First-principles data

1. Zr3Cu4Si2 on AlGaAs2(110): r²SCAN interface energy 0.42 J/m²
2. MoSi2–BP(001) interface: r²SCAN interface energy 1.64 J/m²
3. LaS–Ge(100) interface: r²SCAN interface energy 0.53 J/m²
4. V–GaSb(100) interface: r²SCAN interface energy 0.67 J/m²